DFT results

formula  symmetry  case  method  calculated band gap [eV]  experimental value
Ti$_{2}$Cd  I4/mmm, no. 139  +0.8% isotropic strain within the (001) plane  r2SCAN meta-GGA  0.00  -
alpha-elemental boron  -  pressurized to 7.5 GPa  mBJ  1.45  B (phase not stated) at ambient pressure: band gap 1.55 eV (298 K)
zinc-blende GaAs  F-43m  -1.5% uniaxial strain along [110]  GW (G0W0@PBEsol)  1.28  unstrained GaAs (F-43m): band gap 1.42 eV (300 K, bulk)
rock-salt barium monosulfide  -  -1.5% isotropic strain within the (111) plane  PBE0  3.89  unstrained BaS (Fm-3m): band gap 4.0 eV